Formula; Space group; Case; Theory; Remark; Result
clean (010)-oriented NiSi surface (Pnma convention, b shorter than a and c); -; "O atom (bonded to C and Ti, and to Si of the surface; one of 2 alike) of intact adsorbed Ti(OiPr)4, adsorbed at a surface density of 0.44 × 10¹⁴ per cm²"; r2SCAN ΔSCF on r2SCAN+rVV10 geometries; "not checked against measurements; the thin slab distorts; the surface is metastable, as it has a lower form; partly dissociated, with a bond stretched by over 18%"; "core-level O 1s binding-energy shift (relative to O bonded to C and Ti in gaseous Ti(OiPr)4, after adding the adsorbate-free surface's work function) 0.65 eV; initial-state part of the O 1s shift (relative to O bonded to C and Ti in gaseous Ti(OiPr)4, after adding the adsorbate-free surface's work function) 2.52 eV; final-state (screening) part of the O 1s shift (relative to O bonded to C and Ti in gaseous Ti(OiPr)4, after adding the adsorbate-free surface's work function) -1.87 eV"
a-HfO2/a-In3GaZn2O8 stack; -; "O atom (bonded to 1 H at 0.97 Å and 2 Hf at 2.18 to 2.25 Å; bonded to the added H; 1.2 Å into the amorphous HfO2 from the interface) at an O vacancy with added H (charge +3; 0.3 Å into the amorphous HfO2 from the interface) in a stack"; r2SCAN ΔSCF on HSE06 geometries; "atoms' shifts narrowly missed their lab check; one small model of the interface; includes a wider rearrangement of the stack; atoms move off their sites; the passivant doesn't stay bonded at the defect"; core-level O 1s binding-energy shift (relative to the mean line inside the amorphous HfO2 without the defect) 1.82 eV
zinc-blende InP; No. 216; phosphorus-oxygen pair (P_In–O_P), charge +1, atom: O with 3 In at 2.17 Å, part of the defect; r2SCAN ΔSCF; "such values missed their lab check; one k-point can split like atoms by about 0.3 eV"; "core-level O 1s binding-energy shift (relative to O on P's site at charge +1) -0.75 eV; initial-state part of the O 1s shift (relative to O on P's site at charge +1) -1.11 eV; final-state (screening) part of the O 1s shift (relative to O on P's site at charge +1) 0.36 eV"
cubic Y2O3; Ia-3; F on O's site next to Zr on Y's site, charge 0, on the Y site with 6 O at 2.25 to 2.33 Å, atom: O with 1 Zr at 2.07 Å and 3 Y at 2.28 to 2.35 Å, 2.1 Å from the defect; PBEsol ΔSCF on r2SCAN geometries; such values missed their lab check; core-level O 1s binding-energy shift (relative to the perfect crystal) 0.30 eV
monoclinic HfO2(001)/amorphous SiO2 stack; -; "O atom (bonded to 1 Si at 1.62 Å and 1 Hf at 2.02 Å with an angle of 149°; 2.5 Å from the defect's centre; 1.3 Å into the amorphous SiO2 from the interface) at an O vacancy with added 2 H (charge +2; 0.9 Å into the monoclinic HfO2 from the interface) in a stack"; PBEsol ΔSCF on HSE06 geometries; "atoms' shifts narrowly missed their lab check; one small model of the interface; includes this model's interface dipole"; "core-level O 1s binding-energy shift (relative to the mean line inside the monoclinic HfO2 without the defect) 0.66 eV; initial-state part of the O 1s shift (relative to the mean line inside the monoclinic HfO2 without the defect) -0.06 eV; final-state (screening) part of the O 1s shift (relative to the mean line inside the monoclinic HfO2 without the defect) 0.72 eV"
non-crystalline Ga-Zn oxide of metal composition Ga:Zn = 1:1; -; "O atom (neighbours Ga at 1.81 Å (which has 4 O), Zn at 1.89 Å (4 O), Ga at 1.90 Å (3 O); 2.96 Å from the defect) at an O vacancy (charge 0; the missing O was bonded to 1 Ga and 2 Zn; nearest metals Ga at 1.5 Å, Zn at 1.8 Å, Zn at 2.1 Å, Ga at 2.8 Å and Ga at 3.3 Å)"; HSE06 ΔSCF on r2SCAN geometries; "not checked against measurements; a learned potential made the glass"; core-level O 1s binding-energy shift (relative to its element's mean in the defect-free film) -0.04 eV
non-crystalline Ga-Zn oxide of metal composition Ga:Zn = 2:1; -; "O atom (of a hydroxyl; neighbours Ga at 1.89 Å (which has 4 O), Zn at 2.15 Å (4 O), Zn at 2.15 Å (5 O); H at 0.977 Å; 0.98 Å from the defect) at interstitial H (charge +1; as a hydroxyl; nearest metals Ga at 2.3 Å, Zn at 2.6 Å, Zn at 2.6 Å, Ga at 3.1 Å and Zn at 3.1 Å)"; HSE06 ΔSCF on r2SCAN geometries; "a learned potential made the glass; without the cell's charged background, about 0.2 eV higher per unit of positive charge"; core-level O 1s binding-energy shift (relative to its element's mean in the defect-free film) 1.83 eV
a-In2O3; -; "O atom (of a hydroxyl; neighbours In at 2.10 Å (which has 5 O), In at 2.27 Å (6 O); H at 0.981 Å; 0.98 Å from the defect) at interstitial H (charge +1; as a hydroxyl; nearest metals In at 2.6 Å, In at 2.6 Å, In at 2.6 Å, In at 2.7 Å and In at 2.8 Å)"; LAK ΔSCF on r2SCAN geometries; "a learned potential made the glass; without the cell's charged background, about 0.2 eV higher per unit of positive charge"; core-level O 1s binding-energy shift (relative to its element's mean in the defect-free film) 1.42 eV
non-crystalline In-Zn oxide of metal composition In:Zn = 1:2; -; "O atom (neighbours In at 2.10 Å (which has 5 O), In at 2.16 Å (5 O), In at 2.20 Å (5 O), In at 2.62 Å (6 O); 2.66 Å from the defect) at an O vacancy holding one H (charge +1; as H on metal; the missing O was bonded to 2 In and 2 Zn; nearest metals Zn at 2.0 Å, In at 2.1 Å, Zn at 2.1 Å, In at 2.5 Å and Zn at 2.9 Å)"; LAK ΔSCF on r2SCAN geometries; "not checked against measurements; a learned potential made the glass; without the cell's charged background, about 0.2 eV higher per unit of positive charge"; core-level O 1s binding-energy shift (relative to its element's mean in the defect-free film) -0.04 eV
hydroxylated hexagonal La2O3(0001), with 10.0 OH per nm²; -; "O atom (bonded to H and C, and to La of the surface; accepting 2 H bonds from O, donating an H bond to O) of intact adsorbed iPrOH, coverage 0.83 per nm²"; r2SCAN ΔSCF on r2SCAN+rVV10 geometries; "its lab check passed, but had no case like this; one of several forms of this termination; the surface is metastable, as it has a lower form; the substrate's O line converged slowly; a little less sure, as it converged slowly"; "core-level O 1s binding-energy shift (relative to the substrate's own line) 3.74 eV; final-state (screening) part of the O 1s shift (relative to the substrate's own line) 1.58 eV"
non-crystalline Ga-Zn oxide of metal composition Ga:Zn = 1:5; -; "O atom (neighbours Ga at 1.83 Å (which has 4 O), Zn at 1.93 Å (4 O), Zn at 2.03 Å (4 O), Zn at 2.06 Å (3 O); 2.45 Å from the defect) at an O vacancy holding one H (charge +1; as H on metal; the missing O was bonded to 1 Ga and 2 Zn; nearest metals Zn at 1.7 Å, Zn at 1.9 Å, Ga at 2.4 Å, Zn at 2.8 Å and Zn at 2.8 Å)"; LAK ΔSCF on r2SCAN geometries; "not checked against measurements; a learned potential made the glass; without the cell's charged background, about 0.2 eV higher per unit of positive charge"; core-level O 1s binding-energy shift (relative to its element's mean in the defect-free film) 0.94 eV
SiO2/Si(001) under 1.5% biaxial compressive strain; -; "O atom (bonded to 2 Si at 1.62 to 1.66 Å with an angle of 130°; 3.3 Å from the defect's centre; 0.8 Å into the amorphous SiO2 from the interface) at a Si dangling bond (backed by three Si) (charge 0; spin moment 1 μB; 0.9 Å into the Si from the interface) in a stack"; r2SCAN ΔSCF on HSE06 geometries; "atoms' shifts narrowly missed their lab check; one small model of the interface; the mean of any spin-split line"; core-level O 1s binding-energy shift (relative to the same atom without the defect) 0.00 eV